Computed values

orthorhombic HfZrO4(010) surface in Pmmn, #59, 5.4 Å thin film / DFT-PBEsol / ionization potential 4.68 eV
Ta2BP in R-3m, (11-20) surface, 10.0 Å film / DFT-PBE / work function 4.42 eV